Calculations on a Zn atom (neighbours O at 1.92, 2.00, 2.05 and 2.07 Å; nearest metal Ga at 2.95 Å; 2.9 Å from the defect) at interstitial H (charge +1; as a hydroxyl; nearest metals Zn at 2.5 Å, Ga at 2.6 Å, In at 2.6 Å, Ga at 2.8 Å and Ga at 2.8 Å) in amorphous phase of In-Ga-Zn-O with 1:4:1 cation stoichiometry with DFT (r2SCAN) (remark: not checked against measurements; a learned potential made the glass; includes a lasting rearrangement of the glass; without the cell's charged background, about 0.2 eV higher per unit of positive charge; with the core hole its sign may differ) yield an initial-state Zn 1s binding-energy shift (relative to its element's mean in the defect-free film) of 0.58 eV and an initial-state Zn 1s binding-energy shift (relative to the same atom without the defect) of 0.31 eV.
With HSE06-D3(BJ)//r2SCAN+rVV10, we obtain for the reaction H2(g) + Cl* → H* + HCl(g) (exchange with a surface group; the molecule's H atom bonds to the surface group's Cl atom, and the rest of the molecule stays on the surface) at a surface Al atom on otherwise bare AlN(11-20) surface (H adsorbed on a neighboring N atom, simulation cell of 1.07 nm²) (remark: not checked against measurements) an adsorption energy before reaction (negative if bound) of -0.35 eV and a reaction energy (from the separated reactants to the separated products) of 1.88 eV.
With rev-vdW-DF2, we obtain for the reaction Ru(CH2CHCHCH2)(PhEt)* + O* → Ru(cyclo[C(CHCH3)CHCHCHCHCH])(CH2CHCHCH2)* + OH* on Ru(0001) (PhEt: ethylbenzene) (remark: the barrier may be too low, as DFT didn't follow the whole path; the barrier may be far too high, as the path may not begin at the reactant's lowest pose) a zero-point correction to the forward barrier of -0.10 eV.
With HSE06 on r2SCAN geometries, we obtain for an In atom (bonded to 5 O; to 6 O without the defect; 2.53 Å from the defect) at an O vacancy holding one H (charge -1; as H on metal; the missing O was bonded to 3 In and 1 Zn; nearest metals In at 2.0 Å, Zn at 2.4 Å, In at 2.4 Å, In at 2.5 Å and Zn at 2.9 Å) in amorphous phase of In-Ga-Zn-O with 2:1:3 cation stoichiometry (remark: such values missed their lab check, which had only other elements; a learned potential made the glass; metals trap two of the electrons, and in HSE06 such forms are almost never as stable as charge +1; includes a lasting rearrangement of the glass) a quadrupole coupling C_Q of ¹¹⁵In of 180 MHz.